DFT results

Calculations on non-polar orthorhombic (Pbcn) Hf0.5Zr0.5O2 with Al on 6.25% of the cation sites and Ta on 6.25% of the cation sites (clamped to the polar phase's (001) plane at 0% biaxial strain, in its own lowest orientation, one quasi-random Hf14Zr14Al2Ta2O64 cell) with r²SCAN+rVV10 yield a mean Al charge state from Bader partitioning, positive for electron loss of 2.60 e, a mean Hf charge state from Bader partitioning, positive for electron loss of 2.74 e, a mean Zr charge state from Bader partitioning, positive for electron loss of 2.71 e, a mean Ta charge state from Bader partitioning, positive for electron loss of 3.05 e and a mean O charge state from Bader partitioning, positive for electron loss of -1.37 e.
Calculations on interstitial N in wurtzite AlN [P63mc] (net spin 1 μB at charge +2 and 2 μB at charge +1) with HISS (remark: such values missed their lab check) yield a free-to-bound emission linewidth at 0 K (electron capture in charge state +2) of 0.59 eV.
With DD-PBE0 on HSE06 geometries, we obtain for In on P's site in zinc-blende InP [F-43m] (charge 0, spin 1, about C3v symmetry, nucleus: P with 4 In at 2.55 to 2.56 Å, 8.37 Å from the atom with the most spin, mean of 6 alike) a local spin population from Voronoi analysis of 0.018 electrons.
With r²SCAN, we obtain for P<sub>i</sub> in cuprite Cu<sub>2</sub>O (in the lowest form on its migration path) (remark: a rival form or path lies close; not checked against measurements) a lowest principal value of the force dipole tensor at defect charge q = +1, Fermi level at the top of the valence band (positive when it dilates the crystal) of 9.0 eV, an intermediate principal double-force moment of the defect (elastic dipole, positive = expansive), charge +1, Fermi level at the top of the valence band of 9.8 eV and a P<sub>1</sub> in the +1 charge state for E<sub>F</sub> = E<sub>v</sub> (elastic dipole principal values ordered P<sub>1</sub> ≥ P<sub>2</sub> ≥ P<sub>3</sub>, positive for dilatation of the crystal) of 10.1 eV.